Simulation summary

monoclinic Cl2 Cs2 F4 U1 in C2/m, #12
functional: r²SCAN+U
separation of the two highest valence bands in the VBM spin channel: 0.08 eV
ΔE to VB top of opposite spin: 2.33 eV

Zr$_{5}$Al$_{2}$Sn in I4/mcm
functional: r2SCAN
net spin magnetisation including spin-orbit coupling: 1.28 μB per formula unit